First-principles data

BaSiTe3 in P-1 by MACE-MPA-0+D3(BJ) (machine-learned potential) => ΔE_f -0.7 eV per atom
tetragonal Ba3Mg4La in P4/mmm by r²SCAN+D3(BJ)-ATM => density of electronic states g(E) within roughly 0.2 eV on either side of the Fermi level 0.853 states/eV per atom
orthorhombic Hf2MoZn2 in Cmmm by GGA-PBEsol => density of electronic states g(E) within roughly 0.4 eV on either side of the Fermi level 0.760 states/eV per atom
rhombohedral ordered InTe0.4Se0.2S0.4(11-20) surface in R-3m, d_slab = 6.2 Å by HSE => electron work function 4.7 eV
Heusler HfNi2Al in Fm-3m, Zr substituting for Hf, 1 in 8 by HSE => substitutional energy 0.0 eV
trigonal Sc5AlN6 in P-3m1, neutral interstitial O (O_i), 48-atom cell, μ_i = μ_i(pure element) by HSE (remark: doubtful: it includes the strain energy of another functional's geometry) => defect formation energy 0.8 eV
BeZnTeS in Cm by BEEF-vdW => average electron effective mass 0.21 mₑ
tetragonal Rb2CdCl2Br2(100) surface in I4/mmm, d_slab = 10.4 Å by r²SCAN => γ_surf 0.2 J/m^2